DFT results

Calculations on the band of the O-H stretch of weakly hydrogen-bonded OH bonded to Ru and Si (one mode per cell) at the reacting site after the step O-H* + Ru(EtCp)(dmpd) → O-Ru(dmpd)* + EtCpH (dmpd = 2,4-dimethylpentadienyl) on SiO2(101) (α-cristobalite, 4.9 single silanols/nm²) (1.6 nm² supercell) with PBEsol (remark: not checked against measurements; the product may have lower forms) yield an infrared intensity per cell for polarization perpendicular to the surface of 6.3 km/mol.
Calculations on the band of the rock of CH3 bonded to Si (mixed with the torsion of OH bonded to Si; the 3rd highest in wavenumber of 3 such; 3 modes per cell) at the reacting site after the step O-H* + SiMe3(NMe2) → O-SiMe3* + HNMe2 on β-Si3N4(0001) covered with OH (6.0 nm⁻²) and NH (6.0 nm⁻²) (1.5 nm² supercell) with r²SCAN+rVV10 (remark: not checked against measurements; the product may have lower forms; less sure, as it couples to atoms that were held) yield an infrared intensity per cell for polarization perpendicular to the surface of 14 km/mol.
Calculations on the band of the antisymmetric deformation of SiH3 bonded to C (2 modes per cell) at the reacting site after the step Si2H6(g) → SiH3* + SiH3* (at the two atoms of one dimer (bare Si and bare C)) on (001) face of silicon (2×1 structure, rest of the surface covered with H) (2.4 nm² supercell) with r²SCAN+rVV10 (remark: not checked against measurements; the product may have lower forms) yield an infrared intensity per cell for polarization perpendicular to the surface of 13 km/mol.
With PBEsol, we obtain for the band of the rock of CH3 bonded to Si (mixed with the antisymmetric Si-C stretch of CH3 bonded to Si; Al-O stretch of OH bonded to two Al; the 3rd highest in wavenumber of 3 such; 2 modes per cell) at the reacting site after the step O-H* + SiMe3(NMe2) → O-SiMe3* + HNMe2 on hydroxylated α-Al2O3(0001), with 15.3 bridging OH per nm² (1.4 nm² cell) (remark: not checked against measurements; the product may have lower forms) an infrared intensity per cell for polarization perpendicular to the surface of 25 km/mol.